[PBEsol] AlIr₂Sc (Fm3̄m), (210)-oriented surface: work function = 3.97 eV
[r2SCAN+rVV10] InPb2Bi (P4/mmm), (111) surface: work function = 4.03 eV
[r2SCAN] Na₃CN₅ (Pm3̄m): formation energy from the elements = -0.38 eV/atom
[r2SCAN] Ga₉Cu₃₇Si₆ (R3m): rigidity modulus = 63 GPa, E = 165 GPa
[rev-vdW-DF2] SnYSi (Cmcm): formation energy from the elements = -0.62 eV/atom
[r2SCAN+U+rVV10] TaCuCOF₆ (P2₁3), (210)-oriented surface: surface energy per unit area = 0.14 J/m2
[r2SCAN] Ta₂CAs (P6₃/mmc): formation energy from the elements = -0.67 eV/atom
[phonons alone in r2SCAN, at 300 K] RbCu6As2 (I4/mmm): electronic mean free path ℓ at T = 300 K calculated with r²SCAN = 5.4 nm
[PBEsol] SnZnY (P6₃/mmc): rigidity modulus = 50 GPa, E = 121 GPa
[r2SCAN] MgBeSn2P4 (I-4): net magnetization = 0.00 μ_B/atom
[r2SCAN] SnGaAgSiP₄ (I4̄): formation energy from the elements = -0.21 eV/atom
[r2SCAN+rVV10] TeSe₅ (P1), (12̄1)-oriented surface: surface energy per unit area = 0.26 J/m2
[r2SCAN+U] MnNiMgF₆ (Pna2₁), (012)-oriented surface: surface energy per unit area = 0.76 J/m2
[r2SCAN+rVV10 with independent particles and HSE06's gap, where absorption reaches 1 per μm] Sn₂Ga₆GeSe₉ (P31m) (remark: by direct transitions alone, 0.42 eV above the indirect gap): photon energy at which the absorption coefficient reaches 1 μm⁻¹ = 1.87 eV
[r2SCAN] CaO₂ (Pnnm): computed bandgap = 3.91 eV
[r2SCAN+rVV10] Sn₂In₆Cd₂AsP₉ (P2), temperature: 300: largest eigenvalue of κ_lat (r2SCAN, phonon BTE, T = 300 K) = 22.93 W/m-K, κ_L (avg., isotopically pure, 300 K, r2SCAN-BTE) = 23.28 W/m-K, four-phonon scattering fraction for heat-carrying modes at 300 K from the Boltzmann transport equation with r2SCAN = 20.0 %, cutoff MFP giving half of the total lattice thermal conductivity at 300 K by the BTE with the r2SCAN meta-GGA = 474.7 nm, BTE-calculated LTC along the a axis at 300 K using r2SCAN = 22.69 W/m-K, BTE-calculated b-direction phonon thermal conductivity κ_ph at 300 K in r2SCAN = 22.93 W/m-K
[PBEsol] CoNi₅S₄ (C2): net magnetization = 0.00 μ_B/atom
[derived from HSE06 and from r2SCAN's bands fitted to HSE06's (with spin-orbit coupling)] Ge2Si2BrCl (P-3m1), temperature: 300, bands: hse06, carriers: electrons, doping: 19: computed band gap with SOC = 1.23 eV
[HSEsol, of the electrons alone, at long wavelengths] CsCuZnTiS4 (P2): birefringence = 0.482, refractive index n = 2.062
[Boltzmann equation in the hybrid HSE06, with Ge's mass set to 118.7] orthorhombic MgGeN₂ (Pna2₁), temperature: 300, mass of: Ge, mass: 118.7: ⟨κ_l⟩ (300 K, BTE, HSE06, one element assigned a different mass) = 59.08 W/m-K, phonon thermal conductivity κ_ph in the best heat-conducting direction at 300 K from HSE06 Boltzmann transport, with the mass of one atomic species altered = 62.62 W/m-K, lowest directional κ_L at 300 K from the HSE06 phonon Boltzmann transport equation with one element's mass modified = 57.07 W/m-K, ratio of maximum to minimum directional lattice thermal conductivity at 300 K from the Boltzmann transport equation with HSE06 and a modified atomic mass for one element = 1.10, average isotopically pure lattice thermal conductivity at 300 K (BTE, HSE06, atomic mass of one element changed) = 66.67 W/m-K, HSE06-BTE average phonon linewidth normalized by frequency at 300 K with mass substitution on one element = 0.41 %
[r2SCAN+U] Ti₂GdLaO₇ (P2₁): mass density = 6.15 g/cm³, decomposition energy ΔE_d (compound minus competing phases) = -3 meV/atom
[HSE06+D3] SbICl₂ (P2₁/c): computed smallest direct band-gap energy E_g,dir = 3.65 eV, mass density = 4.19 g/cm³, decomposition energy ΔE_d (compound minus competing phases) = 26 meV/atom
[Boltzmann equation in PET-OMat, on a structure that the potential relaxed and DFT didn't] Ni₂Ag₄Te₂O₉ (Cm), temperature: 300: κ_C/(κ_P + κ_C) at 300 K (phonon BTE, ML potential) = 32.19 %, Γ_4ph/Γ_total of heat-carrying modes (300 K, BTE, ML potential) = 16.8 %, mean free path above which phonons carry half of the heat at 300 K (Boltzmann transport, machine-learned potential) = 2.9 nm, MLIP lattice thermal conductivity in the a direction at 300 K from the phonon BTE = 1.25 W/m-K, κ_L along b at 300 K (BTE, MLIP) = 1.12 W/m-K, lattice contribution to the c-axis thermal conductivity at 300 K from Boltzmann transport theory with a machine learning potential (MLP) = 0.59 W/m-K
[r2SCAN+rVV10] CdBeAs₄ (F222): computed bandgap = 1.17 eV